{"formula": "ZnSi2CN2", "sg": "P63mc", "case": "(10-10) surface", "xc": "r2SCAN+rVV10", "surface energy [J/m2]": 2.2}
{"formula": "rock-salt MnTe", "sg": "Fm-3m", "case": "(100) surface plane", "xc": "band alignment (HSE06, as a correction to r2SCAN+rVV10)", "remark": "about 0.5 eV less on a face of like energy; a learned potential puts a cut that couldn't be used 0.05 J/m² lower", "barrier for electrons from silicon by HSE06 at the most stable face [eV]": 0.72}
{"formula": "SbAsSeS2", "sg": "P21/c", "case": "scheme: MBD-FI, parts: layers", "xc": "HSE06+TS (on r2SCAN+D4's structures)", "exfoliation energy in HSE06+TS [meV/Å²]": 17.0}
{"formula": "copper iridium telluride CuIrTe2", "sg": "Pnnm", "case": "(101) surface plane", "xc": "r2SCAN+rVV10", "work function [eV]": 4.8}
{"formula": "Ba7O24Pb6SrTi2", "sg": "R32", "case": "gap: HSE06, wavelength: 589, thickness: 500", "xc": "r2SCAN with independent particles and HSE06's gap", "spread of the onset of absorption between polarisations [eV]": 0.03, "absorption coefficient at 589 nm [per μm]": 0.02, "limiting solar efficiency of a film 500 nm thick [%]": 14.3, "electronic permittivity by independent particles": 5.29}
{"formula": "lutetium molybdenum oxide Lu2Mo3O12", "sg": "Pbcn", "case": "(100) surface plane", "xc": "r2SCAN", "ionization energy [eV]": 8.3}
{"formula": "BNZr4", "sg": "P-4m2", "xc": "r2SCAN", "shear modulus [GPa]": 55, "Young's modulus [GPa]": 143}
{"formula": "B8FNSc6", "sg": "P3m1", "xc": "r2SCAN", "shear modulus [GPa]": 146, "Young's modulus [GPa]": 342}